{"compound": "rock-salt BaO", "space_group": "Fm-3m", "measured": "zone-centre TO phonon = 132 cm⁻¹ (cubic)", "method": "PBE0", "TO phonon at Γ [cm⁻¹]": 100}
{"compound": "cubic CeO2", "measured": "zone-centre TO phonon = 274 cm⁻¹ (F1u mode)", "method": "revTPSS", "TO phonon at Γ [cm⁻¹]": 275}
{"compound": "monoclinic GaTe", "space_group": "C2/m", "method": "revPBE+D3", "remark": "the highest polar mode's", "TO phonon at Γ [cm⁻¹]": 274}
{"compound": "zinc-blende GaAs", "space_group": "F-43m", "measured": "zone-centre TO phonon = 268 cm⁻¹ (single crystal, approximate, infrared absorption)", "method": "DFT-PBEsol", "TO phonon at Γ [cm⁻¹]": 263}